DFT results

- RbBe4As3 (No. 123): MACE-MPA-0+D3(BJ) (machine-learned potential) lowest ω_opt(Γ) (< 0 if imaginary) 55.08 1/cm
- Y3TiN4 (No. 65), in the Y3ZrN4 lattice: r2SCAN-L electronic density of states near the Fermi level (within about 0.2 eV) 0.238 states/eV per atom
- Li2BiIO6 (Fm-3m): GW (G₀W₀@HSE06) computed band gap E_g 3.2 eV
- Hf3GeSn2 (No. 156): DFT (r2SCAN) lowest ω_opt(Γ) (< 0 if imaginary) 23.81 1/cm
- In2Ga2S5Se (No. 5): DFT (PBEsol) isotropic shear modulus μ (Hill approximation) 24.45 GPa, modulus of elasticity (Hill average) 66.66 GPa, Poisson's ratio ν_H in the Hill approximation 0.363, longitudinal wave speed c_L in a polycrystal 4.803 km s⁻¹, shear sound speed (polycrystalline) 2.227 km s⁻¹, Debye temperature (elastic) 272.9 K
- SrAl2Bi2 (No. 194): PBEsol+D3 formation energy per atom -0.3 eV per atom
- ScCu2In (No. 225), in the GdCu2In lattice: PET-OMat-S (machine-learned potential) (remark: without LO-TO splitting) ω_max(Γ) 176 1/cm
- AgHg2GaSe2S2 (No. 8), in the AgHg2InSe2S2 lattice: HISS computed band gap E_g 1.0 eV
- Zr2PdNiCu2In2 (No. 115): OFR2 electronic density of states near the Fermi level (within about 0.2 eV) 0.417 states/eV per atom
- Pd2P4S5O7 (No. 1): DFT (PBEsol) compression modulus 34 GPa
- HfTaW2C4 (No. 65): SevenNet-l3i5 (machine-learned potential) compression modulus 308 GPa
- Ba2Te2SeS (No. 1), biaxially strained by -2.4% in the (001) plane: DFT (PBEsol) (remark: doubtful) energy difference ΔE with respect to the unstrained lattice 7.172 meV per atom
- Al4P3As (R3m), -1% biaxial strain in the (0001) plane: DFT (r2SCAN) energy difference ΔE with respect to the unstrained lattice 2.643 meV per atom, average in-plane normal stress (+ tensile, − compressive) -2.025 GPa
- NaLiAgP (No. 216): PET-MAD-S 1.6 (machine-learned potential) (remark: without LO-TO splitting) ω_max(Γ) 277 1/cm
- Nb4Rh4Ga2BiSb (No. 82): DFT (PBEsol) (remark: without LO-TO splitting) ω_max(Γ) 251 1/cm
- CuLi (No. 221), in the PdLi lattice: DFT (r2SCAN) electronic density of states near the Fermi level (within about 0.2 eV) 0.287 states/eV per atom, ⟨v_F⟩ 9.762 10⁵ m/s